Calculated properties

AsSbSeTe₂, 2D form by MACE-MPA-0 (machine-learned potential) (remark: without LO-TO splitting) => top zone-centre optical mode 205 1/cm